crystal	case	method	minimum H-Ru internuclear distance [Å]	net Bader charge of the H solute atom [e]	normal expansion relative to the clean grain boundary [Å]
H at the (10-12)[1-210] symmetric tilt grain boundary in hcp Ru	interstitial, 5.84 solute atoms/nm²	DFT (r2SCAN)	1.91	-0.23	0.08